According to PBEsol+D3, CsZnCdBO3Cl2 (R3) has a speed of sound (shear waves, polycrystal) of 1.619 km/s and a Debye temperature ΘD from the average sound velocity of 189.2 K.